Simulation summary

Within r2SCAN, SnRbBr3 [Pm-3m] (remark: doubtful: it includes the strain energy of another functional's geometry) is found to have a formation energy from the elements of -1.41 eV per atom.

Within PBE, LaGe2 [P6/mmm] (remark: doubtful: it includes the strain energy of another functional's geometry) is found to have a formation energy from the elements of -0.60 eV per atom.

In experiments on AgCl (Fm-3m), the formation enthalpy is -127 kJ/mol (cubic, 298 K). Within PBEsol, rock-salt AgCl is found to have a formation energy from the elements of -0.42 eV per atom.

TlYAuAgO4 [P3m1] (superlattice period 1 + 1) was studied in SevenNet-0 (machine-learned potential), where its formation energy from the elements equals -1.39 eV per atom.